DFT results

Task: estimate the RPBE-D3//r2SCAN+rVV10 result for ZrCl4 adsorbed on hydroxylated MgO(111), with 13.1 bridging OH per nm² (coverage 1.09 per nm², intact) (remark: not checked against measurements).
Answer: adsorption energy (negative if bound) -2.36 eV

Q: What does RPBE-D3//r2SCAN+rVV10 give for O₃ adsorbed on low-cristobalite SiO₂(101) with a surface Si–H density of 4.9 nm⁻² (adsorbed without dissociation, 0.61/nm²) (remark: not checked against measurements; at best metastable, as a reacted form is lower in r2SCAN+rVV10)?
A: The adsorption energy (negative if bound) is -0.13 eV.

Task: estimate the RPBE result for HBr/WC(0001) (W-terminated, clean) (adsorbed without dissociation, 1.14/nm²) (remark: the same calculation in r2SCAN+rVV10 missed its lab check; at best metastable, as a reacted form is lower in r2SCAN+rVV10).
Answer: adsorption energy (negative if bound) -0.03 eV

Task: estimate the rev-vdW-DF2 result for CH₃ on Ir(111) in the presence of preadsorbed acac (3.1 ligands/nm²) (1.61 nm² cell, acac: acetylacetonate) (remark: this method missed its lab check on clean surfaces; the layer rearranges into a higher form than its reference, and a lower one may exist; the layer has a lower arrangement that the search missed; the search may have missed a lower arrangement of the layer).
Answer: adsorption energy (negative if bound) -1.73 eV